Calculated properties

[r2SCAN] Rh-doped Σ13 (510)[001] symmetric tilt grain boundary in bcc Mo, best interstitial site found, one segregated atom per 0.76 nm² of boundary plane (remark: this method missed its lab check): segregation energy from a substitutional site in bulk Mo (negative if bound) = -0.41 eV